Calculations on a-InGaZnO4:F_i (Fermi level at the conduction band minimum, against ½F2) with HSE06 (relaxed in HSE06) (remark: a learned potential made the glass; not checked against measurements) yield a formation energy spread (1σ) over sites at charge -1 of 0.23 eV.